Computed values

r2SCAN run on Ba5Zn3Ga2Pb [P-6m2] finished: atomic volume = 31.7 A^3/atom
r2SCAN+rVV10, with independent particles run on V8O [P-1] finished: imaginary part of the film's refractive index at 193 nm = 2.38, film refractive index at 193 nm = 0.85